DFT results

| Formula | Space group | Case | Method | Remark | Result |
|---|---|---|---|---|---|
| an isolated pair of neutral He and Ag atoms | - | lowest electronic state found, relative to the separate atoms | scalar-relativistic Hartree-Fock | not checked against measurements | interaction energy (1.3 Å apart) 5.353 eV; interaction energy (1.4 Å apart) 3.655 eV; interaction energy (1.5 Å apart) 2.557 eV; interaction energy (1.6 Å apart) 1.836 eV; interaction energy (1.8 Å apart) 1.019 eV; interaction energy (2 Å apart) 0.611 eV |
| gaseous FeCl2 | - | - | PBE0-D3(BJ) | - | Fe-Cl distance (centre to ligand) 2.129 Å; intrinsic atomic orbital charge on the central Fe 1.23 e; Bader charge on the central Fe 1.25 e |
| tetragonal LaPd2Ge2 | I4/mmm, no. 139 | r2SCAN structure | r2SCAN+SOC + Boltzmann transport with a constant mean free path | the same calculation in r2SCAN missed its lab check | apparent carrier density from the size of the mean Hall coefficient at 295 K 8.28 ×10²² cm⁻³; Hall mobility at 295 K per nm of mean free path 0.608 cm²/(V s) |
| the aqueous cleavage of the Si-N bond of Si(OH)3-NH2 (a cluster model of silicon nitride) by water | - | 2 further explicit waters, in pure water, associative path | LC-ωPBE-D3(BJ)/SMD//B3LYP-D4 | this method missed its lab check | Gibbs energy of the reactant complex relative to the separated reactants (25 °C) 11.9 kJ/mol; Gibbs energy of the first transition state relative to the separated reactants (Si-O forms and 2 H transfers, 25 °C) 54.8 kJ/mol; Gibbs energy of the intermediate relative to the separated reactants (adduct, 25 °C) -5.9 kJ/mol; Gibbs energy of the second transition state relative to the separated reactants (Si-N breaks, 25 °C) 10.0 kJ/mol; Gibbs energy of the product complex relative to the separated reactants (25 °C) -33.7 kJ/mol |
| amorphous gallium zinc oxide with an atomic Ga:Zn ratio of 2:1 | - | O atom (bonded to 3 Ga; 3.27 Å from the defect) at interstitial H (charge +1; as a hydroxyl; nearest metals Ga at 2.4 Å, Ga at 2.5 Å, Zn at 2.8 Å, Zn at 2.9 Å and Zn at 3.3 Å) | DFT (r2SCAN) | not checked against measurements; a learned potential made the glass; includes a lasting rearrangement of the glass; without the cell's charged background, about 0.2 eV higher per unit of positive charge; with the core hole its sign may differ | initial-state O 1s binding-energy shift (relative to its element's mean in the defect-free film) -0.32 eV; initial-state O 1s binding-energy shift (relative to the same atom without the defect) 0.31 eV |
| CH2 on CO/Ir(111) at a precoverage of 7.8 CO/nm² | - | 1.03 nm² cell | rev-vdW-DF2 | the layer rearranges into a higher form than its reference, and a lower one may exist | net Bader charge on the adsorbate -0.20 e; work function change on adsorption -0.11 eV; highest harmonic wavenumber of the adsorbate 2985 cm-1 |
| amorphous SiO2 with 4.1 OH/nm² | - | reaction O-H* + HfCp2Me2 → O-Hf(C5H5)2Me* + CH4 (HfCp2Me2 = bis(cyclopentadienyl)dimethylhafnium) at a full inhibitor layer of trimethoxy(propyl)silane (bound by Si(nPr)(OMe)3 + H* → SiC5H13O2* + CH4O; 2.8 per nm²), less one molecule per cell,, 1.45 nm² cell | HSE06-D3(BJ)//r2SCAN+rVV10 | not checked against measurements; one patch of a glass that a learned potential made; the slab has a lower form | transition-state energy (relative to the separated reactants) 0.15 eV; activation barrier (from the adsorbed state) 0.98 eV; shift of the transition-state energy by the inhibitor (inhibited less uninhibited surface, each at its best site) 0.99 eV; reaction energy (from the separated reactants to the adsorbed products) -2.16 eV; reaction energy (from the separated reactants to the separated products) -1.83 eV |
| tetragonal HfNi4As2 | P42/mnm, no. 136 | r2SCAN structure | DFT (PBEsol) | - | mean Fermi velocity 2.71 ×10⁵ m/s |
| gaseous MoF2Cl4 | - | name: tetrachlorodifluoromolybdenum | ωB97M-V without VV10//ωB97X-D3(BJ) | - | dipole moment 0.01 D |
| diamond cubic Si | Fd-3m | Sb on Si's site next to a vacancy of Si, net spin 1 μB at charge 0 and 0 μB at charge -1, in a metastable form at charge 0 | DD-r2SCAN | the spin is unsure; may be a broken-symmetry spin state; it has rearranged away from the named sites; a lower electronic state was found; such values missed their lab check | relaxation energy (charge 0, from the geometry of charge -1) 0.27 eV; relaxation energy (charge -1, from the geometry of charge 0) 0.53 eV |
| isolated Be⁰–Cr⁰ atom pair | - | lowest electronic state found, positive if the Cr end is positive | scalar-relativistic r2SCAN | - | dipole moment (2.2 Å apart) 1.62 D |
| gas-phase dissociative ionization e⁻ + SnCl3(StBu) → SnCl3 + StBu⁺ (rearranged) + 2 e⁻ | - | - | ωB97M-V//ωB97X-D3(BJ) | not checked against measurements | thermochemical threshold energy at 0 K 9.16 eV |
| a-In–Ga–Zn–O with cation ratio In:Ga:Zn = 1:2:1 | - | O atom (bonded to 2 Ga and 1 Zn; 2.59 Å from the defect) at an O vacancy (charge +2; the missing O was bonded to 2 Ga and 1 Zn; nearest metals Zn at 2.1 Å, Ga at 2.7 Å, Ga at 2.9 Å, Ga at 3.3 Å and Ga at 3.3 Å) | LAK on r2SCAN geometries | such values missed their lab check; a learned potential made the glass; includes a lasting rearrangement of the glass | quadrupole coupling C_Q of ¹⁷O 4.38 MHz |
| isolated Co⁰–Cu⁰ atom pair | - | lowest electronic state found | scalar-relativistic r2SCAN | - | energy of the next electron configuration found above the lowest (0.7 Å apart) 0.49 eV; energy of the next electron configuration found above the lowest (0.8 Å apart) 0.23 eV; energy of the next electron configuration found above the lowest (0.9 Å apart) 0.04 eV; energy of the next electron configuration found above the lowest (1 Å apart) 0.13 eV; energy of the next electron configuration found above the lowest (1.1 Å apart) 0.17 eV; energy of the next electron configuration found above the lowest (1.2 Å apart) 0.21 eV |
| Si-N cleavage reaction in silicon nitride wet etching by aqueous OH⁻ (model cluster Si(NH2)(OH)2-NH2) | - | 3 further explicit waters, etchant at 1 mol/L, associative path | LC-ωPBE-D3(BJ)/SMD//B3LYP-D4 | this method missed its lab check | Gibbs energy of the reactant complex relative to the separated reactants (25 °C) 5.4 kJ/mol; Gibbs energy of the first transition state relative to the separated reactants (Si-O forms and H transfer, 25 °C) 54.3 kJ/mol; Gibbs energy of the first intermediate relative to the separated reactants (adduct, 25 °C) 29.8 kJ/mol; Gibbs energy of the second transition state relative to the separated reactants (H transfer, 25 °C) 39.0 kJ/mol; Gibbs energy of the second intermediate relative to the separated reactants (adduct, 25 °C) 14.6 kJ/mol; Gibbs energy of the third transition state relative to the separated reactants (H transfer, 25 °C) 20.6 kJ/mol |
| amorphous Si2N2O | - | reaction Si-N + H2 → Si-H + H-N of one molecule with one Si-N bond, at one 1.77 Å bond picked for a low transition state, with the attacked Si bonded to 4 N, and the leaving N to 3 Si at angles of 120° and 132° to the bond, with the molecule beside it, before it reacts | r2SCAN+rVV10 | a learned potential made the glass | distance from the attacked Si to the leaving N 1.78 Å; distance from the attacked Si to the molecule's attacking H 4.00 Å; distance from the molecule's attacking H to the transferred H 0.74 Å; distance from the leaving N to the transferred H 2.53 Å |